DFT (LDA) run on orthorhombic MgZnO2 [Pmc21], neutral missing oxygen atom (site 2 of 2), 32-atom cell, from the pure elements (remark: doubtful: it includes the strain energy of another functional's geometry) finished: defect formation energy = 5.63 eV
DFT (r2SCAN) run on tetragonal Ti2Ag [I4/mmm] finished: density of states within about 0.4 eV of the Fermi level = 0.735 states/eV per atom
hybrid DFT (HSE06) run on tetragonal La2ScTe2S2 [I4/mmm] finished: density of states within about 0.2 eV of the Fermi level = 0.454 states/eV per atom
DFT (r2SCAN) run on zinc-blende CdS [F-43m], Te substituting for Cd, 1 in 16 finished: lattice constant a = 5.920 Å, mean distance from the doped site to its 4 nearest neighbours = 2.856 Å, change in volume per atom = 1.866 %
GAM run on orthorhombic La3As2S [Immm] finished: volume = 29.5 Å³/atom
DFT (LDA) run on orthorhombic SrAgAl2Si [Imm2], (010) slab, 10.9 Å film finished: work function = 3.82 eV
HISS run on hexagonal La2Cu3Ga6 [P-62m] finished: calculated band gap = 0.00 eV
PET-MAD-S 1.6 (machine-learned potential) run on tetragonal Ti2Rh9Zn [P4/mmm], neutral missing titanium atom, 48-atom cell, from the pure elements finished: defect formation energy = 5.11 eV
r2SCAN+rVV10 run on tetragonal TaP (tantalum monophosphide) [I41md], niobium atom occupying a tantalum lattice site, 25% Nb finished: calculated gap between filled and empty levels = 0.000 eV
DFT (PBEsol) run on NbW3 [P42/mmc], neutral Nb vacancy, 32-atom cell, Nb-rich finished: defect formation energy = 3.19 eV
DFT (LDA) run on orthorhombic Ta3MoSi2 [Fmm2] (remark: doubtful: it includes the strain energy of another functional's geometry) finished: energy of formation = -0.51 eV/atom
r2SCAN+D3(BJ)-ATM run on hexagonal BaPd6Sb4 [P-6m2], neutral missing antimony atom (6-fold site), 33-atom cell, from the pure elements finished: defect formation energy = 1.55 eV